Compound  Space group  Functional  Remark  Total energy with respect to the R-3m-ordered phase [meV atom⁻¹]
InSbTe2  Fd-3m, cubic  PBE0  doubtful: it includes the strain energy of another functional's geometry  2.960